First-principles data

Ir(C2H4)2(acac)/N2O thermal ALD process for Ir on Ir(111), doses: 10 Pa for 2 s then 100 Pa for 10 s, with 5 s purges, acac: acetylacetonate; a mean-field microkinetic model on r2SCAN+rVV10//rev-vdW-DF2 (worse than guessing on published processes) (remark: this model missed its lab check; depends on steps whose barriers are unknown; the model has no sink for the precursor's carbon, so any that stays limits growth; self-limited growth); net Ir growth per cycle (300 °C): 1.8 atoms/nm²; net Ir growth per cycle (400 °C): 2.3 atoms/nm²